DFT results

formula  system  theory  remark  result
decomposition of surface-bound O3 to surface-bound O2 and O on Ru(0001) with 2.9 coadsorbed PF3 per nm²  supercell area of 1.02 nm²  r²SCAN+rVV10//rev-vdW-DF2  the same calculation in rev-vdW-DF2 missed its lab check on clean surfaces' barriers; an adsorbed state may be short-lived; only a state on top of the layer, and a chemisorbed one may have been missed; it may split as it lands; no saddle was found on the path  maximum energy along the proposed reaction path, relative to the adsorbed reactant 0.06 eV
reaction cyclo[C(CH3)(NCH3)N(CH3)SiH2]* → cyclo[C(CH3)(NCH3)N(CH3)SiH]* + H* on Ni/Si-terminated NiSi(010) (axes b < a < c)  -  RPBE//rev-vdW-DF2  a bond is so stretched that an adsorbate may be little more than its pieces; no saddle, as the path falls straight to the products  maximum energy along the proposed reaction path, relative to the adsorbed reactant 0.00 eV
reaction Mo((CH3)3CN)2(N(CH3)2)2* → Mo((CH3)3CN)2(N(CH3)2)* + N(CH3)2* on Si-terminated Mo5Si3(110)  -  rev-vdW-DF2  this method missed its lab check; the barrier may be far too high, as the top wasn't joined to the reactant; no saddle, as the path falls straight to the products  maximum energy along the proposed reaction path, relative to the adsorbed reactant 0.38 eV; highest energy on the proposed pathway, relative to the vapor-phase reactant -1.90 eV
MoBr4* → MoBr3* + Br* on Mo(110) already carrying 10.7 × 10¹⁴ Si adatoms/cm²  supercell area of 1.12 nm²  optB88-vdW//rev-vdW-DF2  the same calculation in rev-vdW-DF2 missed its lab check on clean surfaces' barriers; no saddle was found on the path  maximum energy along the proposed reaction path, relative to the adsorbed reactant 0.10 eV; highest energy on the proposed pathway, relative to the vapor-phase reactant -2.35 eV
reaction Al(CH3CH(CH2)CH3)(CH3)* → Al(CH3CH(CH2)CH3)* + CH3* on Al-terminated D023-ZrAl3(110)  -  r²SCAN+rVV10//rev-vdW-DF2  the same calculation in rev-vdW-DF2 missed its lab check; no saddle, as the path falls straight to the products; the top lies below the separated reactants or products  maximum energy along the proposed reaction path, relative to the adsorbed reactant -0.03 eV
Ir(CH3C(O)CHC(CH2)O)(CO)2(a) → Ir(CO)2(a) + CH3C(O)CHC(CH2)O(a) on iridium (100)  -  rev-vdW-DF2  this method missed its lab check; no saddle was found on the path  maximum energy along the proposed reaction path, relative to the adsorbed reactant 0.50 eV
MoO2Cl2* → MoO2Cl* + Cl* on Si-terminated tetragonal MoSi2(112) with 4.8 Cl/nm² preadsorbed  supercell area of 1.24 nm²  r²SCAN+rVV10//rev-vdW-DF2  the same calculation in rev-vdW-DF2 missed its lab check on clean surfaces' barriers; the surface itself rearranges; the layer rearranges into a higher form than its reference, and a lower one may exist; no saddle, as the path falls straight to the products; the top lies below the separated reactants or products  maximum energy along the proposed reaction path, relative to the adsorbed reactant -0.16 eV; highest energy on the proposed pathway, relative to the vapor-phase reactant -2.72 eV
bond scission in Al(CH3)3* to give Al(CH3)2* and CH3* on Al-terminated Al3Ti(110) with a pre-existing Ti adlayer of 17.9 atoms per nm²  supercell area of 1.4 nm²  RPBE//rev-vdW-DF2  the surface itself rearranges; the program warned about an electronic state; an adsorbed state may be short-lived; it may split as it lands; no saddle was found on the path  maximum energy along the proposed reaction path, relative to the adsorbed reactant 0.13 eV